- ZrP2O7 (space group Pnnm), missing O atom, site 8h at 0.2 0.93 0.27, in the growth that favours it most: r2SCAN with HSE06 band edges (remark: further charges may be stable; The perfect crystal gains by a distortion that a defect or a carrier set off in another calculation, so it is probably unstable at 0 K, and these numbers are for the undistorted form) defect formation energy of the +2 charge state for EF at the valence band edge -2.79 eV, defect formation energy of the +1 charge state for EF at the valence band edge -1.00 eV, defect formation energy of the 0 charge state for EF at the valence band edge 1.40 eV, defect formation energy of the -1 charge state for EF at the valence band edge 7.12 eV, defect formation energy of the -2 charge state for EF at the valence band edge 12.99 eV, defect formation energy of the -3 charge state for EF at the valence band edge 19.47 eV
- stannite CuZn2GaSe4 (space group I-42m), F on Se's site, in the growth that favours it most: r2SCAN with HSE06 band edges defect formation energy of the +1 charge state for EF at the valence band edge 0.73 eV, defect formation energy of the 0 charge state for EF at the valence band edge 2.19 eV, defect formation energy of the -1 charge state for EF at the valence band edge 3.37 eV